## AlMgY3S7 (P63), electrons
r²SCAN with spin–orbit coupling results
Seebeck coefficient at 600 K and a carrier concentration of 1e+18 cm⁻³: -711 uV/K
Seebeck coefficient at 600 K and a carrier concentration of 1e+19 cm⁻³: -512 uV/K
Seebeck coefficient at 600 K and a carrier concentration of 1e+20 cm⁻³: -314 uV/K
Seebeck coefficient at 600 K and a carrier concentration of 1e+21 cm⁻³: -117 uV/K